First-principles data

crystal & symmetry & system & functional & remark & result \\
\hline
strontium substituting for lead at the 180-degree domain wall on (100) in tetragonal PbTiO$_{3}$ & - & a and b fixed to the SrTiO$_{3}$ lattice, q = 0, defect site (0, 0, 0) in the paraelectric reference cell, 65 Å² of wall per defect, wall kept planar as it moves & LDA on r²SCAN+rVV10 geometries & not checked against measurements; may not be converged with the cell's length & barrier for the wall to step through the defect (easier direction) 0.295 eV; barrier for the wall to step through the defect (harder direction) 0.397 eV; highest overall climb for the wall to pass the defect (easier direction) 0.465 eV; highest overall climb for the wall to pass the defect (harder direction) 0.473 eV; barrier for the same area of wall without the defect 0.360 eV \\
Ir(CH$_{3}$CH(CH$_{2}$)CH$_{3}$)(CO)$_{3}$* → Ir(CO)$_{3}$* + CH$_{3}$CH(CH$_{2}$)CH$_{3}$* on the Al/Ir-terminated IrAl(110) surface & - & - & harmonic transition-state theory on optB88-vdW//rev-vdW-DF2 & the same calculation in rev-vdW-DF2 missed its lab check on barriers; a lower path, on which other bonds change too, may exist & log10 of the forward rate constant in s⁻¹ (200 °C) -1.6; log10 of the forward rate constant in s⁻¹ (300 °C) 1.0; log10 of the forward rate constant in s⁻¹ (400 °C) 2.8; log10 of the backward rate constant in s⁻¹ (300 °C, per site at unit coverages) -0.7 \\
cubic Al$_{3}$Sc & Pm-3m, no. 221 & freestanding 1.88 nm thick membrane with (110) surface orientation, made, 13 atomic layers, symmetric Al termination & PBEsol on rescaled r²SCAN geometries & this method missed its lab check on elements' work functions & work function 4.09 eV \\
I on Se's site in free-standing monolayer 2H-MoSe2 & - & - & HSE06 & a charge is only barely stable; such values missed their lab check & transition level above valence band (0/-1) 1.89 eV; transition level below conduction band (0/-1) 0.09 eV; transition level relative to the vacuum level (0/-1) -3.83 eV \\
CH$_{3}$C adsorbate layer on the N termination of ε-TaN(10-11) & - & simulation cell of 1.12 nm² in the surface plane & r²SCAN+rVV10//rev-vdW-DF2 & not checked against measurements; the surface itself rearranges; lies above a mixture of thinner and denser layers in rev-vdW-DF2 & mean formation energy per adsorbate (8.0 per nm², against CH4(g) and H2(g)) 2.25 eV \\
the aqueous cleavage of the Ge-Ge bond of Ge(OH)3-GeH3 (a cluster model of germanium) by F⁻ & - & 3 further explicit waters, etchant at 1 mol/L, associative path & ωB97M-V/SMD//B3LYP-D4 & this method missed its lab check; ωB97M-V's barriers for Ge and SiGe are far above those from measured etch rates & gas-phase electronic part of the Gibbs energy barrier at 25 °C -75.2 kJ/mol; continuum solvation part of the Gibbs energy barrier at 25 °C 145.2 kJ/mol; zero-point part of the Gibbs energy barrier at 25 °C -1.2 kJ/mol; thermal enthalpy part of the Gibbs energy barrier at 25 °C -5.7 kJ/mol; entropic (-TΔS) part of the Gibbs energy barrier at 25 °C 68.0 kJ/mol \\
gas-phase electron-impact dissociative ionization e + HfF(OH)$_{2}$ → Hf(OH)$_{2}$⁺ + F + 2e & - & - & r²SCAN-D4//ωB97X-D3(BJ) & not checked against measurements & thermochemical threshold energy at 0 K 13.29 eV \\
zinc-blende SiGe & - & point defect Pt$_\text{Si}$, ordered compound, not a random alloy, M$_{tot}$(q = 0) = 2 μB, M$_{tot}$(q = -1) = 1 μB & r2SCAN & the same atoms are lower as another defect; the spin is unsure & mass-weighted displacement ΔQ between the charge states (0/-1) 3.10 amu^½ Å; largest displacement of an atom between the charge states (0/-1) 0.14 Å \\